compound  case  functional  remark  thermodynamic threshold (T = 0 K) [eV]
dissociative electron ionisation of an isolated Rh(O)H molecule giving neutral RhO, H⁺ and 2 outgoing electrons  -  CCSD(T)//ωB97X-D3(BJ)  not checked against measurements; some of this molecule's thresholds have a large triples correction  16.20
the gas-phase dissociative ionization e⁻ + Co(C2Me2)(CO)(NO) → Co(CO)(NO)⁺ + MeC≡CMe + 2 e⁻  C2Me2: 2-butyne  PBE0-D3(BJ)//ωB97X-D3(BJ)  not checked against measurements  9.16
gas-phase ion-pair formation e⁻ + IrCp(CO)(N2) → IrCp(N2)⁻ + CO⁺ + e⁻  -  PBE0-D3(BJ)//ωB97X-D3(BJ)  not checked against measurements  15.66
the gas-phase dissociative ionization e⁻ + CuCl(NMe3) → CuCl⁺ + NMe3 + 2 e⁻  -  B2GP-PLYP-D3(BJ)//ωB97X-D3(BJ)  not checked against measurements  12.15
dissociative electron ionisation of an isolated CHFBr molecule giving neutral CHF, Br⁺ and 2 outgoing electrons  -  PBE0-D3(BJ)//ωB97X-D3(BJ)  not checked against measurements  14.86
gas-phase dissociative electron attachment e⁻ + Mo(iPrCp)H2 → MoH2 + iPrCp⁻  -  B2GP-PLYP-D3(BJ)//ωB97X-D3(BJ)  not checked against measurements  1.91
the gas-phase dissociative electron attachment e⁻ + BHBr2 → BHBr⁻ + Br  -  CCSD(T)//ωB97X-D3(BJ)  not checked against measurements  3.40
gas-phase dissociative electron attachment e⁻ + SnH3Et → SnH3 + C2H5⁻  -  PBE0-D3(BJ)//ωB97X-D3(BJ)  not checked against measurements  3.02
the gas-phase dissociative ionization e⁻ + TiF4(CO) → TiF4 + CO⁺ + 2 e⁻  -  PBE0-D3(BJ)//ωB97X-D3(BJ)  not checked against measurements  14.11
gas-phase dissociative electron attachment e⁻ + SH(OMe) → S(OMe)⁻ + H  -  PBE0-D3(BJ)//ωB97X-D3(BJ)  not checked against measurements  1.58
gas-phase dissociative electron attachment e⁻ + SiH3(dmp) → SiH2(dmp)⁻ + H  dmp: 3-dimethylaminopropyl  ωB97M-V//ωB97X-D3(BJ)  not checked against measurements  2.67
gas-phase dissociative ionization e⁻ + Mo(NtBu)2 → Mo(NtBu)⁺ + NtBu + 2 e⁻  -  r²SCAN-D4//ωB97X-D3(BJ)  not checked against measurements; a ground state's spin is unsure  10.57